Simulation summary

compound  symmetry  case  theory  result
W2Ag  Cmmm  -  PBE  volume 16 Å³ per atom
CrFe4B2Si  I4/mcm  at 2.5 GPa  PBE  net spin moment 0.7 μB per atom
In<sub>3</sub>GaS<sub>4</sub> (indium gallium sulfide)  Cmmm  -  PBEsol  DOS within ~0.2 eV of E<sub>F</sub> 0.348 states/eV per atom
In<sub>8</sub>N<sub>7</sub>Sb  Cm  -  revPBE+D3(BJ)  DOS within ~0.4 eV of E<sub>F</sub> 0.088 states/eV per atom